Al5NP3As in Imm2, (010) face, film 5.7 angstroms in thickness by GGA-PBEsol → surface formation energy 1.03 J/m2
Mn2ZnC in R-3m, (11-20) face, film 8.4 angstroms in thickness by HISS (remark: doubtful: it includes the strain energy of another functional's geometry) → surface formation energy 1.76 J/m2
Sc6S5 in C2/m, (110) face, film 10.3 angstroms in thickness by PET-OMAD-S (machine-learned potential) → surface formation energy 1.13 J/m2
TaCo8 in I4/mmm, (101) face, film 9.6 angstroms in thickness by GGA-PBEsol → surface formation energy 3.01 J/m2
Co5Si in P4/mmm, (101) face, film 9.9 angstroms in thickness by HSE (remark: doubtful: it includes the strain energy of another functional's geometry) → surface formation energy 1.89 J/m2
Ca2Mg3Ir in P63/mmc, (10-10) face, film 5.1 angstroms in thickness by HSE (remark: doubtful: it includes the strain energy of another functional's geometry) → surface formation energy 0.69 J/m2
CsPbAs in R3m, (010) surface, 6.5 Å film by HSE → surface formation energy 0.26 J/m2
TaMoAs2 in P-3m1, (10-10) face, film 11.5 angstroms in thickness by GGA-PBEsol → surface formation energy 1.59 J/m2
NbRuRhAl in P4mm, (110) face, film 4.2 angstroms in thickness by HSE (remark: doubtful: it includes the strain energy of another functional's geometry) → surface formation energy 2.20 J/m2
PtAg3 in C2/m, (010) face, film 5.7 angstroms in thickness by EAM (force field) → surface formation energy 1.42 J/m2
MnAu2Zn in Fm-3m, (110) face, film 6.6 angstroms in thickness by r2SCAN+rVV10 → surface formation energy 1.29 J/m2
K2NaCrH6 in Fm-3m, (110) face, film 5.7 angstroms in thickness by r²SCAN → surface formation energy 0.50 J/m2